Calculated properties

Calculations on a Hᵢ-C_{Si} pair in diamond cubic Si (charge 0, spin 1/2, about C3v symmetry, nucleus: Si with 1 H at 2.14 Å and 3 Si at 2.31 Å, with the most spin) with HSE (remark: the isotropic part lacks core polarization) yield a ²⁹Si principal hyperfine coupling constant (smallest in magnitude) of -57.0 MHz, an intermediate-magnitude principal value of the ²⁹Si hyperfine tensor of -57.0 MHz and a ²⁹Si principal hyperfine coupling constant of largest magnitude of -244 MHz.